Compound	Case	Method	Remark	Result
ring opening of adsorbed cyclo[CCCHCH(O)CH] to CHCCCHCHO* on Rh(100)	-	harmonic transition-state theory on RPBE//rev-vdW-DF2	-	log10 of the forward rate coefficient in s⁻¹ at 200 °C 3.7; log10 of the forward rate coefficient in s⁻¹ at 300 °C 5.5; log10 of the forward rate coefficient in s⁻¹ at 400 °C 6.8; log10 kb(300 °C) in s⁻¹, backward reaction -2.4
the reaction MoBr4* + Si* → MoBr3* + SiBr* on Mo(110) precovered with 10.7 Si per nm²	1.12 nm² cell	harmonic transition-state theory on rev-vdW-DF2	this method missed its lab check on clean surfaces' barriers; an adsorbed state may be short-lived; may be too fast, as any rise to the separated fragments isn't counted	log10(kf/s⁻¹) at 200 °C, per site at unit coverages 8.4; log10(kf/s⁻¹) at 300 °C, per site at unit coverages 9.0; log10(kf/s⁻¹) at 400 °C, per site at unit coverages 9.5
reaction Ru(hfac)2(CO)2* → Ru(CF3C(O)CC(CF3)O)(hfac)(CO)2* + H* on Ru(0001) precovered with 5.0 H per nm²	1.59 nm² cell, hfac: hexafluoroacetylacetonate	harmonic transition-state theory on rev-vdW-DF2	this method missed its lab check on clean surfaces' barriers; the search may have missed a lower arrangement of the layer; may be too fast, as any rise to the separated fragments isn't counted	log10 of the forward rate coefficient in s⁻¹ at 200 °C 5.6; log10 of the forward rate coefficient in s⁻¹ at 300 °C 7.0; log10 of the forward rate coefficient in s⁻¹ at 400 °C 8.0
reaction Ir(C2H4)2(acac)* + O* → Ir(CH3C(O)CC(CH3)O)(C2H4)2* + OH* on Ir(211) precovered with 7.7 O per nm²	1.82 nm² cell, acac: acetylacetonate	harmonic transition-state theory on optB88-vdW//rev-vdW-DF2	the same calculation in rev-vdW-DF2 missed its lab check on clean surfaces' barriers; the barrier may be too high, as the path starts above the reactants' lowest state; may be too fast, as any rise to the separated fragments isn't counted	log10(kf/s⁻¹) at 200 °C, per site at unit coverages -14.7; log10(kf/s⁻¹) at 300 °C, per site at unit coverages -10.0; log10(kf/s⁻¹) at 400 °C, per site at unit coverages -6.7
reaction AlH2(dmap)* → AlH2* + dmap* on Al-terminated NiAl(100)	dmap: 1-dimethylamino-2-propoxide	harmonic transition-state theory on RPBE//rev-vdW-DF2	only an estimate, as no saddle converged	log10 of the forward rate coefficient in s⁻¹ at 200 °C -2.2; log10 of the forward rate coefficient in s⁻¹ at 300 °C 0.6; log10 of the forward rate coefficient in s⁻¹ at 400 °C 2.5; log10 of the reverse rate constant in s⁻¹ at 300 °C, per site at unit coverages 2.9; log10 γ at 300 °C, γ = reaction probability per gas-surface collision -1.4
dissociation of adsorbed SiH3N(CH3)2 into SiH2N(CH3)2* and H* on the Ni/Si-terminated (111) surface of NiSi at a Cp precoverage of 1.9 nm⁻²	simulation cell of 1.54 nm² in the surface plane	harmonic transition-state theory on RPBE//rev-vdW-DF2	an adsorbed state may be short-lived; the saddle has no imaginary mode on a rigid slab; the saddle is mainly another motion than the bond's breaking; may be too fast, as any rise to the separated fragments isn't counted; the reactant is unbound in this method, so this means little	log10 of the forward rate coefficient in s⁻¹ at 200 °C 10.8; log10 of the forward rate coefficient in s⁻¹ at 300 °C 11.1; log10 of the forward rate coefficient in s⁻¹ at 400 °C 11.3
the reaction Al(MeCp)(CH3)2* → Al(CH3)2* + (MeCp)* on Al-terminated D023-ZrAl3(110)	-	harmonic transition-state theory on r2SCAN+rVV10//rev-vdW-DF2	the same calculation in rev-vdW-DF2 missed its lab check on barriers; no saddle, as the path falls straight to the products	log10 of the forward rate coefficient in s⁻¹ at 200 °C 11.1; log10 of the forward rate coefficient in s⁻¹ at 300 °C 11.3; log10 of the forward rate coefficient in s⁻¹ at 400 °C 11.5; log10 of the reverse rate constant in s⁻¹ at 300 °C, per site at unit coverages 8.1; log10 γ at 300 °C, γ = reaction probability per gas-surface collision 0.0
reaction Ru(tmm)(CO)3* → Ru(CO)3* + tmm* on Al-terminated RuAl(100) precovered with 14.9 Al per nm²	1.61 nm² cell, tmm: trimethylenemethane	harmonic transition-state theory on optB88-vdW//rev-vdW-DF2	the same calculation in rev-vdW-DF2 missed its lab check on clean surfaces' barriers; the surface itself rearranges; an adsorbed state may be short-lived; the barrier may be far too high, as the path may not begin at the reactant's lowest pose; the layer is metastable; the path may rise further; only an estimate, as no saddle converged; may be too fast, as any rise to the separated fragments isn't counted	log10 of the forward rate coefficient in s⁻¹ at 200 °C 5.4; log10 of the forward rate coefficient in s⁻¹ at 300 °C 6.8; log10 of the forward rate coefficient in s⁻¹ at 400 °C 7.8